Simulation summary

Within DFT-LDA, Fe₅Ga₂Al [I4/mmm] (no spin) is found to have a N(E) within ~0.2 eV of EF of 1.589 states/eV per atom. Within DFT-LDA, MnNbO₃ [R-3] is found to have a N(E) within ~0.2 eV of EF of 0.319 states/eV per atom, a spin polarization near the Fermi level of -65.14 % and a maximum spin magnetic moment on a single atom of 4.097 μ_B.